First-principles data

[HSE06] CaPO3 (R-3, rhombohedral): electron effective mass = 0.43 m_e
[r2SCAN] Nb9AsO25 (P4/n, tetragonal), -3% [110] uniaxial strain (remark: doubtful): electron effective mass = 1.01 m_e